Simulation summary

hexagonal Sr2NiCuSb2 in P-6m2 by LDA → formation energy from the elements -0.62 eV per atom